Simulation summary

When cristobalite-like GeSe2 in I-42d (gap: HSE06, wavelength: 589, thickness: 500) is calculated with r2SCAN+rVV10 with independent particles and HSE06's gap, the polarization-dependent absorption edge shift is 0.22 eV, the optical absorption coefficient α at 589 nm is 0.00 per μm, the theoretical maximum solar cell efficiency for a film 500 nm thick is 5.8 % and the IPA optical dielectric constant is 7.14.

When In$_{4}$Te$_{7}$Se$_{3}$ in Pm (gap: HSE06, wavelength: 1310, thickness: 500) is calculated with r2SCAN+rVV10 with independent particles and HSE06's gap, the polarization-dependent absorption edge shift is 0.31 eV, the optical absorption coefficient α at 1310 nm is 0.00 per μm, the theoretical maximum solar cell efficiency for a film 500 nm thick is 22.9 % and the IPA optical dielectric constant is 11.31.

We ran r2SCAN+U with independent particles and r2SCAN+U's gap on FeGaRh2O6 in Pc and found that its polarization-dependent absorption edge shift is 0.03 eV, its IPA optical dielectric constant is 9.18, its optical absorption coefficient α at 589 nm is 18.93 per μm and its theoretical maximum solar cell efficiency for a film 50 nm thick is 19.2 %.

We ran r2SCAN with independent particles and G0W0's gap on BaWS4 in I41/a (gap: G0W0, wavelength: 589, thickness: 500) and found that its polarization-dependent absorption edge shift is 0.27 eV, its optical absorption coefficient α at 589 nm is 0.00 per μm, its theoretical maximum solar cell efficiency for a film 500 nm thick is 5.5 %, its IPA optical dielectric constant is 5.59 and its Abbe number (ν$_{d}$) is 8.1.

We ran r2SCAN with independent particles and HSE06's gap on LaTiO$_{2}$N in I2$_{1}$2$_{1}$2$_{1}$ (gap: HSE06, wavelength: 589, thickness: 500) and found that its polarization-dependent absorption edge shift is 0.62 eV, its optical absorption coefficient α at 589 nm is 0.00 per μm, its theoretical maximum solar cell efficiency for a film 500 nm thick is 15.9 % and its IPA optical dielectric constant is 7.06.

When Zn$_{9}$Ga$_{4}$Te$_{11}$ in Pm is calculated with r2SCAN+rVV10 with independent particles and HSE06's gap, the polarization-dependent absorption edge shift is 1.09 eV, the IPA optical dielectric constant is 8.98, the theoretical maximum solar cell efficiency for a film 500 nm thick is 19.1 % and the optical absorption coefficient α at 589 nm is 3.83 per μm.

We ran r2SCAN+U with independent particles and HSE06's gap on MgFeScO$_{4}$ in P4$_{1}$22 (gap: HSE06, wavelength: 193, thickness: 500) and found that its polarization-dependent absorption edge shift is 0.03 eV, its optical absorption coefficient α at 193 nm is 26.57 per μm, its theoretical maximum solar cell efficiency for a film 500 nm thick is 0.0 %, its IPA optical dielectric constant is 3.84 and its Abbe number (ν$_{d}$) is 26.3.

We ran r2SCAN+U with independent particles and r2SCAN+U's gap on SrLaMoTcO$_{6}$ in Pc and found that its polarization-dependent absorption edge shift is 0.05 eV, its IPA optical dielectric constant is 6.32, its optical absorption coefficient α at 589 nm is 14.55 per μm and its theoretical maximum solar cell efficiency for a film 30 nm thick is 11.3 %.